DFT results

Task: estimate the LDA result for a single NbOBr2 sheet adopting the NbOI2 crystal structure (biaxial strain of -2%, optimized from a polar starting geometry) (remark: not checked against measurements; it has no polar well).
Answer: lattice constant along the metal-oxygen chain axis 3.738 Å, lattice constant along the halogen-bridged axis 6.765 Å, geometric thickness (between the outermost planes of atomic centers) 4.17 angstrom, metal dimerization (long minus short metal-metal distance across the halogen bridges) 0.890 Å, 2D stress along the metal-oxygen chain axis (positive if tensile) -4.52 N/m and 2D stress along the halogen-bridged axis (positive if tensile) -1.36 N/m

Task: estimate the r2SCAN+rVV10 result for a single NbOCl2 sheet adopting the NbOI2 crystal structure (biaxial strain of +2%, optimized from a polar starting geometry) (remark: not checked against measurements).
Answer: lattice constant along the metal-oxygen chain axis 3.943 Å, lattice constant along the halogen-bridged axis 6.814 Å, geometric thickness (between the outermost planes of atomic centers) 3.87 angstrom, metal dimerization (long minus short metal-metal distance across the halogen bridges) 0.877 Å, 2D polarization (in-plane) 195 pC/m and cation effective charge over the full polar displacement 9.1 e

Task: estimate the r2SCAN+rVV10 result for monolayer NbOI2 in the NbOI2-type structure (at +2% strain along the metal-oxygen chain axis with the other axis held, relaxed from a polar start) (remark: not checked against measurements).
Answer: lattice constant along the metal-oxygen chain axis 3.972 Å, lattice constant along the halogen-bridged axis 7.511 Å, geometric thickness (between the outermost planes of atomic centers) 4.58 angstrom, metal dimerization (long minus short metal-metal distance across the halogen bridges) 1.267 Å, 2D polarization (in-plane) 173 pC/m and cation effective charge over the full polar displacement 8.8 e